Simulation summary

crystal	space group	method	result
CaLaNi2Sb2	P63/mmc, #194	DFT-r2SCAN	bulk resistivity times mean free path along the axis where the product is largest 72.8 ×10⁻¹⁶ Ω m²
YPt2GaAl	I-4m2, #119	DFT-r2SCAN	stiffness matrix element C11 136 GPa; stiffness matrix element C12 132 GPa; stiffness matrix element C13 129 GPa; stiffness matrix element C33 185 GPa; stiffness matrix element C44 40.1 GPa; stiffness matrix element C66 39.7 GPa
LaY2Ni4Ga2	C2/m	DFT-r2SCAN	R at λ = 450 nm 51 %; R at λ = 550 nm 54 %; R at λ = 633 nm 56 %; R at λ = 650 nm 56 %
Y4NiRh2	R-3m, #166	DFT-r2SCAN	average QTAIM charge of Y 1.50 e; average QTAIM charge of Ni -1.29 e; average QTAIM charge of Rh -2.35 e
AuInO2	P63/mmc	r2SCAN shifted to the HSE06 gap	calculated optical absorption onset relative to E_g 2.34 eV; threshold energy for direct absorption of 10 per micrometer 4.21 eV; α_dir(589 nm) 0.00 per μm; theoretical maximum power conversion efficiency of a 0.5 μm thick solar cell from direct absorption 1.2 %
Ca2PdGa3	Fmmm, #69	DFT-r2SCAN	ε_2 at 3 eV excluding the intraband (Drude) term 6.5; ε_2 at 5 eV excluding the intraband (Drude) term 5.9
Tl2CaMgCl6	C2/m	r2SCAN+rVV10	average Bader volume per Tl atom 31.6 Å3; average Bader volume per Ca atom 12.7 Å3; average Bader volume per Mg atom 5.4 Å3; average Bader volume per Cl atom 30.4 Å3
CaLa8Rh4	C2/m	DFT-r2SCAN	principal EFG component V_zz at the Ca site 1.07 ×10²¹ V/m²; η of the EFG at Ca 0.57; modulus of the calcium nuclear quadrupole coupling e²Qq/h 1.06 MHz; highest Ca NQR frequency 0.219 MHz